Simulation summary

| compound | space group | case | functional | remark | specific surface energy [J/m^2] | experiment |
|---|---|---|---|---|---|---|
| Y3Ge2 | P4/mbm | (100) slab, 11.3 Å thick film | r²SCAN | - | 1.3 | - |
| Te (tellurium) | Pm-3m | (111) slab, 10.9 Å thick film | HSE06 | doubtful: it includes the strain energy of another functional's geometry | 0.2 | - |
| Cu4ZrS4 | I-42m | (001) slab, 5.3 Å thick film | HSE06 | - | 0.3 | - |
| SrPtWO6 | P312 | (11-20) slab, 10.5 Å thick film | PBEsol | doubtful: a missing or small moment may come from starting with too little spin, or none | 1.0 | - |
| ScAgTe2 | P-421m | (001) surface, 9.1 Å film | PET-OMat-S+D3(BJ) (machine-learned potential) | - | 0.5 | - |
| Ba4AgGe | C2/c | (001) slab, 9.2 Å thick film | HISS | doubtful: it includes the strain energy of another functional's geometry | 0.4 | - |
| Ba2PtGa | R3m | (11-20) slab, 4.5 Å thick film | r2SCAN+D3(BJ)-ATM | - | 0.5 | - |
| Ag6Cu | R-3 | (11-20) slab, 3.7 Å thick film | PBEsol | - | 1.2 | - |
| Sc4RhInGa2 | R-3m | (10-10) slab, 5.5 Å thick film | PET-OMat-S (machine-learned potential) | - | 1.2 | - |
| Sr2CaZn9 | C2/m | (100) slab, 13.5 Å thick film | r2SCAN+SOC | doubtful: it includes the strain energy of another functional's geometry | 0.7 | - |
| Ta5VMo4 | P4/mmm | (110) slab, 9.0 Å thick film | HSE06 | doubtful: it includes the strain energy of another functional's geometry | 2.8 | - |
| LiMgBN2 | I-4m2 | (100) slab, 11.3 Å thick film | PBEsol | - | 0.7 | - |
| GaBAs2 | P3m1 | (11-20) slab, 3.7 Å thick film | r²SCAN | - | 0.4 | - |
| FrK2As | Fm-3m | (110) slab, 11.7 Å thick film | PET-MAD-S 1.6 (machine-learned potential) | - | 0.1 | - |
| bcc sodium | - | (111) slab, 19.3 Å thick film | PBEsol | - | 0.3 | Na (bcc, Im-3m): mean surface energy = 0.273 J/m² (polycrystal, ultrasonic measurement) |
| Ag3Sn | I4/mmm | (100) slab, 8.4 Å thick film | r²SCAN | - | 0.8 | - |
| Sc3Cu | Immm | (010) slab, 4.8 Å thick film | r²SCAN | - | 1.2 | - |
| ScNi2P2 | I4/mmm | (100) slab, 7.4 Å thick film | HSE06 | doubtful: it includes the strain energy of another functional's geometry | 1.7 | - |
| In2Ga2PSb3 | R-3m | (11-20) slab, 9.9 Å thick film | PET-OMAD-S (machine-learned potential) | - | 0.6 | - |
| WCo | R-3m | (11-20) slab, 6.7 Å thick film | PBEsol | - | 2.9 | - |
| ZrTi2Ru3 | P4/mmm | (110) surface, 8.8 Å film | PBEsol | - | 2.6 | - |
| Co5Pd3 | P3m1 | (11-20) surface, 3.9 Å film | PBEsol | - | 2.3 | - |
| Ca2ScSbO6 | P21/c | (010) surface, 8.5 Å film | r2SCAN+D3(BJ)-ATM | - | 1.7 | - |
| InGa3Al2N6 | P31m | (10-10) slab, 9.6 Å thick film | r²SCAN | - | 2.2 | - |
| NbAu4 | I4/m | (101) slab, 10.5 Å thick film | r²SCAN | - | 1.4 | - |
| Pd3Te2 | Ibam | (010) slab, 21.9 Å thick film | HSE12 | doubtful: it includes the strain energy of another functional's geometry | 0.4 | - |
| LuAu3 | Pmmn | (100) slab, 9.8 Å thick film | r²SCAN | - | 1.1 | - |
| Mg4Au3As | R-3m | (10-10) slab, 5.3 Å thick film | HSE06 | doubtful: it includes the strain energy of another functional's geometry | 0.7 | - |
| V3Ru | Fm-3m | (110) surface, 4.2 Å film | HISS | doubtful: it includes the strain energy of another functional's geometry | 3.1 | - |
| La2PAs | P4/mmm | (110) slab, 9.1 Å thick film | r²SCAN | - | 0.6 | - |
| Mg3Rh2Zn4 | C2/m | (100) slab, 8.3 Å thick film | HSE06 | doubtful: it includes the strain energy of another functional's geometry | 1.4 | - |
| Sr2Ca2Zn3 | R-3m | (10-11) slab, 8.9 Å thick film | r²SCAN | - | 0.6 | - |